DFT results

Calculations on Ga6Cr4Se15 (Cm) with HSE06 hybrid DFT yield a theoretical VBM–CBM gap of 0.69 eV.
Calculations on Sc4MoRu5 (P4/mmm) with r2SCAN meta-GGA yield an absorptive part ε_2 of the interband dielectric function averaged from 800 to 2500 nm of 31.
Calculations on In4SbS8 (Cm) with r2SCAN+rVV10 yield an In 5s partial density of states at the Fermi level per eV per In atom of 0.001, an In 5p partial density of states at the Fermi level per eV per In atom of 0.002, a Sb 5s partial density of states at the Fermi level per eV per Sb atom of 0.087, a Sb 5p partial density of states at the Fermi level per eV per Sb atom of 0.054 and a S 3p partial density of states at the Fermi level per eV per S atom of 0.055.
With r2SCAN meta-GGA, we obtain for gadolinium zirconate (P21/c) an electron DOS effective mass of 5.2 m_0, a conduction-band effective DOS at 300 K of 3e+20 cm^-3, an energy difference from the first conduction band to the next with the same spin of 0.00 eV, a ΔE from CBM to opposite-spin CBM of 0.06 eV, an effective mass of holes of 10 m_0 and an effective hole mass for density of states calculations of 10 m_0.